{"formula": "Li₃As", "sg": "I4/mmm", "case": "at the lattice parameters of Li₃Sb", "xc": "revPBE+D3(BJ)", "calculated E_g (direct) [eV]": 1.869}